| Crystal | Space group | Theory | Result |
|---|---|---|---|
| TaNbSn | I4mm | r²SCAN | DOS within ~0.2 eV of EF 0.414 states/eV per atom; mean Fermi speed 4.931 10⁵ m/s; ħω_p (directional average) 4.082 eV; ωp (basal plane) 3.905 eV; ħω_p,c 4.415 eV; product of resistivity and electron mean free path, averaged over directions 17.93 10⁻¹⁶ Ω m² |
| Zr4LiZn3 | P4/mmm | r²SCAN | DOS within ~0.2 eV of EF 0.646 states/eV per atom |
| ScZnGa2 | R-3m | MS-PBEl | DOS within ~0.2 eV of EF 0.352 states/eV per atom; mean Fermi speed 5.907 10⁵ m/s |
| HfSe | P-6m2 | PBEsol+SOC | DOS within ~0.2 eV of EF 0.087 states/eV per atom |